| Formula | System | Theory | Remark | Result |
|---|---|---|---|---|
| K_Ta in a-TaC | site-averaged | RPBE on r2SCAN geometries | not checked against measurements; a learned potential made the glass; only 1 site gave a value; sites were chosen for an easy hop of the host's atom | vacancy exchange barrier with a neighboring Ta vacancy 0.38 eV |
| Ga_Ta in a-Ta50Si20N30 | site-averaged | RPBE on r2SCAN geometries | not checked against measurements; a learned potential made the glass; some hops end in hardly any well; only 2 sites gave a value; sites were chosen for an easy hop of the host's atom | vacancy exchange barrier with a neighboring Ta vacancy 0.72 eV; vacancy-assisted diffusion activation energy measured from the Ta self-diffusion value (difference of migration barriers, less the binding to the vacancy) -1.29 eV |
| Bi_Ta in a-Ru37Ta37N26 | site-averaged | PBEsol on r2SCAN geometries | not checked against measurements; a learned potential made the glass; only 2 sites gave a value; sites were chosen for an easy hop of the host's atom | vacancy exchange barrier with a neighboring Ta vacancy 0.89 eV |